DFT results

We ran HSE06 on ordered Mg0.25Hg0.25Zn0.5Te0.75Se0.25 (Cm, No. 8) and found that its energy relative to the composition-weighted average of MgHgZn2Se4 and MgHgZn2Te4 in their I-42m forms is 8.316 meV per atom.